Simulation summary

At the r2SCAN+rVV10 level, Pt2Sn3 (20-21) (P6_3/mmc) shows a surface formation energy of 1.11 J m-2. According to r2SCAN+rVV10, the (110) surface of AgZn2GaS4 (I-42m) has a surface formation energy of 0.64 J m-2.